Calculated properties

Compound  Symmetry  Theory  Remark  ΔHf [eV atom⁻¹]
MoReS3Te  Pm  DFT (r2SCAN)  doubtful: it includes the strain energy of another functional's geometry  -0.50
YInO3  P63cm  DFT-PBEsol  -  -2.65
Ag2ZnIn  I4/mmm  hybrid DFT (HSE06)  doubtful: it includes the strain energy of another functional's geometry  -0.01
Ca4Sb2N  I4/mmm  DFT (r2SCAN)  -  -1.18
Cs5KH4F2  C2/m  DFT-PBEsol  -  -1.01
Y2Sc2Ge2N  I4/mmm  SOGGA  doubtful: it includes the strain energy of another functional's geometry  -1.28
Ni2PdSi4  Cm  DFT (r2SCAN)  -  -0.30
Rb2BaCd2S4  C2/m  DFT-PBEsol  -  -1.16